Calculations on triclinic TcSCl3 (space group P1) with r2SCAN+rVV10 yield a formation energy from the elements of -0.82 eV atom⁻¹.